a-In-Ta-O (In:Ta = 5:1) containing an H_i defect, charge -1, as a hydroxyl whose O is bonded to In at 2.14 Å, In at 2.17 Å, with the next O 1.92 Å from H by DFT (r2SCAN) (remark: a learned potential made the glass; this method's wavenumbers just missed their lab check) -> ν_O-H (harmonic) 3433 cm^-1, O-H bond length 0.980 angstrom, Bader charge on H 0.60 e